Calculated properties

When a surface Ru atom (bonded to 9 Ru, and to Cl of the adsorbate; level with the adsorbate-free surface's top heavy atom; one of 6 alike) beside the adsorbed product of the step MoO2Cl* → MoO2* + Cl* (earlier: MoO2Cl2 dissociates at its bond to Cl) on bare Ru(0001) (coverage 0.99 per nm²) is calculated with r2SCAN ΔSCF on r2SCAN+rVV10 geometries (remark: its lab check passed, but had no case like this; the product may have lower forms), the Fermi-referenced Ru 3d5/2 XPS binding energy calibrated to a single measured peak is 279.74 eV, the Ru 3d5/2 CLS relative to the substrate component is -0.25 eV, the ΔBE_initial(Ru 3d5/2) vs. substrate peak is -0.19 eV and the core-hole screening contribution to the Ru 3d5/2 BE shift relative to the substrate signal is -0.06 eV.